Q: What does r2SCAN meta-GGA give for Li3CuNp2Se6 (C2/m)?
A: The valence-band separation Ev1 − Ev2 within the VBM spin channel is 0.00 eV.

Task: estimate the r2SCAN+U result for Bi2CdCoO6 (P1).
Answer: valence-band separation Ev1 − Ev2 within the VBM spin channel 0.04 eV

Q: What does r2SCAN+U give for YCrO3 (Pnma)?
A: The valence-band separation Ev1 − Ev2 within the VBM spin channel is 0.00 eV.

Q: What does r2SCAN meta-GGA give for BiMgGa2O6 (C2/c)?
A: The valence-band separation Ev1 − Ev2 within the VBM spin channel is 0.00 eV.

Task: estimate the r2SCAN+rVV10 result for Tl8NpS6 (R-3).
Answer: valence-band separation Ev1 − Ev2 within the VBM spin channel 0.00 eV

Task: estimate the r2SCAN+rVV10 result for Cs4TcSiS6 (P1).
Answer: valence-band separation Ev1 − Ev2 within the VBM spin channel 0.16 eV

Q: What does r2SCAN+rVV10 give for RaMn2Sb2 (I4/mmm)?
A: The valence-band separation Ev1 − Ev2 within the VBM spin channel is 0.09 eV.

Q: What does r2SCAN+rVV10 give for K3NaNp2S6 (C2/m)?
A: The valence-band separation Ev1 − Ev2 within the VBM spin channel is 0.00 eV.

Q: What does r2SCAN+U+rVV10 give for Tl2Co3Br8 (C2/m)?
A: The valence-band separation Ev1 − Ev2 within the VBM spin channel is 0.04 eV.

Q: What does r2SCAN meta-GGA give for MnRh2S4 (Fd-3m)?
A: The valence-band separation Ev1 − Ev2 within the VBM spin channel is 0.00 eV.

Q: What does r2SCAN meta-GGA give for Fr2SbF8 (C2/m)?
A: The valence-band separation Ev1 − Ev2 within the VBM spin channel is 0.08 eV and the absolute VBM↑–VBM↓ separation is 0.31 eV.

Q: What does r2SCAN+rVV10 give for Rb2NpS3 (C2/m)?
A: The valence-band separation Ev1 − Ev2 within the VBM spin channel is 0.00 eV.